- La3PdGa3Ge2 (P-62m): DFT-PBEsol c33 151.2 GPa, c44 65.37 GPa, VRH Poisson's ratio 0.293
- CaTi2Ir3 (P4/mmm): DFT-PBEsol c33 267.3 GPa, c44 65.99 GPa, VRH Poisson's ratio 0.296, aggregate compressional wave velocity VP 4.570 km s⁻¹, transverse sound velocity vt of the polycrystalline aggregate 2.460 km s⁻¹, Debye characteristic temperature from elastic data 323.2 K
- V2Al3 (P4/m): DFT-PBEsol c33 190.9 GPa, c44 119.5 GPa, VRH Poisson's ratio 0.263, aggregate compressional wave velocity VP 7.585 km s⁻¹, transverse sound velocity vt of the polycrystalline aggregate 4.300 km s⁻¹, Debye characteristic temperature from elastic data 588.8 K
- RhAu2Zn3 (P4/mmm): DFT-HSE06 c33 162.3 GPa, c44 58.65 GPa, VRH Poisson's ratio 0.348, aggregate compressional wave velocity VP 3.938 km s⁻¹, transverse sound velocity vt of the polycrystalline aggregate 1.902 km s⁻¹, Debye characteristic temperature from elastic data 257.7 K
- Pd2ZrSi2 (I4/mmm): DFT-r2SCAN c33 277.7 GPa, c44 66.85 GPa, VRH Poisson's ratio 0.341, aggregate compressional wave velocity VP 5.804 km s⁻¹, transverse sound velocity vt of the polycrystalline aggregate 2.854 km s⁻¹, Debye characteristic temperature from elastic data 380.3 K
- MgNi3 (P-4m2): DFT-PBEsol c33 234.1 GPa, c44 91.00 GPa, VRH Poisson's ratio 0.286
- SrMg4AgZn2 (R-3m): DFT-HSE06 c33 44.08 GPa, c44 17.84 GPa, VRH Poisson's ratio 0.257
- ordered Sn0.0625Ge0.875Si0.0625 (P3m1): DFT-PBEsol c33 141.2 GPa, c44 37.47 GPa, VRH Poisson's ratio 0.231, Vickers hardness HV from an empirical formula 6.446 GPa
- ZrNbAlC (P-3m1): DFT-PBEsol c33 263.0 GPa, c44 118.4 GPa, VRH Poisson's ratio 0.213, aggregate compressional wave velocity VP 7.119 km s⁻¹, transverse sound velocity vt of the polycrystalline aggregate 4.297 km s⁻¹, Debye characteristic temperature from elastic data 565.9 K
- RhCu4Ag4 (I4/mmm): DFT-PBEsol c33 196.2 GPa, c44 65.77 GPa, frequency of the highest optical mode at Γ in the computed cell 217.6 1/cm, ΔH_mix relative to RhCu8 (I4/mmm) and RhAg8 (I4/mmm) 96.79 meV per atom, VRH Poisson's ratio 0.364, aggregate compressional wave velocity VP 4.522 km s⁻¹
- Ga2SiSe (I-42d): DFT-r2SCAN c33 103.8 GPa, c44 47.68 GPa, VRH Poisson's ratio 0.253, aggregate compressional wave velocity VP 5.112 km s⁻¹, transverse sound velocity vt of the polycrystalline aggregate 2.940 km s⁻¹, Debye characteristic temperature from elastic data 341.2 K
- Pd5Sn (R32): DFT-PBEsol c33 291.8 GPa, c44 40.52 GPa, VRH Poisson's ratio 0.374, aggregate compressional wave velocity VP 4.673 km s⁻¹, transverse sound velocity vt of the polycrystalline aggregate 2.098 km s⁻¹, Debye characteristic temperature from elastic data 283.8 K